1. hydroxylated α-cristobalite SiO2(101) (single silanols, 4.9 OH/nm²), surface O atom (bonded to 2 Si, and to Ru of the adsorbate; 2.0 Å below the adsorbate-free surface's top heavy atom) beside the adsorbed product of the step O-Ru(C5H5)* + H2O → O-Ru(OH)* + CpH (earlier: RuCp2 binds at O-H and loses Cp as CpH), coverage = 0.61/nm2: r2SCAN+rVV10 (remark: another spin state is lower; the product may have lower forms) smallest bond length d(O–Si) 1.64 angstrom, longest O–Si bond 1.68 angstrom, surface–adsorbate O–Ru bond length 2.14 angstrom
2. HfO2 (Pca21), Mg on Hf's site, net spin 0 μB at charge 0 and 1 μB at charge -1: HISS + one-dimensional multiphonon theory with HSE06 coupling (remark: one charge is never the lowest (negative U); the carrier changes its orbital on the way; one vibration describes it poorly; other routes probably dominate; such values missed their lab check badly, and real capture can be far faster) direct non-radiative multiphonon capture cross-section for holes at room temperature, defect initially in charge state -1 4e-22 cm²
3. adsorbed Co monomer on a pseudomorphic Pd double layer on Ru(0001): transition-state theory on RPBE with r2SCAN+rVV10's prefactor (remark: not checked against measurements; the added element's arrangement is assumed; only a scale, as the barrier is under 3 kT) k_hop per path along the easiest direction (T = 250 °C) 1.4e+11 s⁻¹, k_hop per path along the easiest direction (T = 400 °C) 2.4e+11 s⁻¹
4. reaction CHCHCHCCHCH* + O* → CHCHCCHCHC* + OH* on the Rh(100) surface: rev-vdW-DF2 (remark: this method missed its lab check) energy barrier measured from the isolated adsorbed reactants 0.65 eV
5. alpha-Al2O3 (R-3c), Ge on Al's site next to Mg on Al's site, in its lowest form at each charge: DFT-HSE06 (remark: the pair may not be bound; its two charges lie on unlike sites or axes; not checked against measurements) transition level ε(0/2−) measured from the VBM 6.13 eV, d(ET − EV)/dp, 0/-2 level 38 meV/GPa, ∂(E_CBM − ε(0/-2))/∂P 13 meV/GPa
6. a-GaZnO (Ga:Zn = 2:1), Ga atom (neighbours O at 1.83, 1.85 and 1.94 Å; H at 1.58 Å; nearest metal Ga at 2.95 Å; 1.58 Å from the defect) at interstitial H (charge -1; as H on metal; nearest metals Ga at 1.6 Å, Zn at 2.1 Å, Zn at 2.8 Å, Ga at 2.9 Å and Zn at 3.5 Å): r2SCAN ΔSCF (remark: not checked against measurements; a learned potential made the glass; usually not the lowest form at this charge; includes a lasting rearrangement of the glass; without the cell's charged background, about 0.2 eV higher per unit of positive charge) XPS chemical shift ΔEb of the Ga 2p level relative to its mean in the defect-free film -0.22 eV
7. 4H-silicon carbide (P63mc), B atom occupying a Si lattice site complexed with an Al atom occupying a Si lattice site (BSi–AlSi), 4H polytype, charge -1, spin 1/2, on the hexagonal site of Si and the quasi-cubic site of Si, about Cs symmetry, nucleus: C with 4 Si at 1.88 to 1.89 Å, 2.95 Å from the atom with the most spin: DFT-HSE06 isotropic HFCC for ¹³C 13.5 MHz, ¹³C anisotropic hyperfine parameter b (A∥ = a + 2b) 4.01 MHz, net unpaired spin inside the atomic Voronoi polyhedron 0.036 electrons, local s-channel spin population (PAW-sphere projection) 0.003 electrons, net p-electron spin within the atom's projector augmented-wave sphere 0.021 electrons